Computed values

With r2SCAN+rVV10, we obtain for the band of the rock of CH3 bonded to three Ru (2 modes per cell) at the reacting site after the step NMe2* → NMe* + CH3* (earlier: NMe2 is adsorbed alone) on clean Ru(0001) (cell covering 1.0 square nanometres) (remark: not checked against measurements; the product may have lower forms) a surface-normal component of the infrared intensity per cell of 0.0 km/mol. With r2SCAN meta-GGA, we obtain for Zr on Si's site next to a vacancy of Si in alpha-quartz SiO2 [P3221] (net spin 0 μB at charge 0 and 1 μB at charge -1) (remark: a lower electronic state was found; such energies were too low in their lab check) a vertical transition energy for radiative electron capture, initial charge state 0 of 0.64 eV, a vertical defect-to-conduction-band transition energy, initial charge -1 of 6.56 eV and an E_abs for hole photoemission to the valence band from q = 0 (vertical) of 5.97 eV.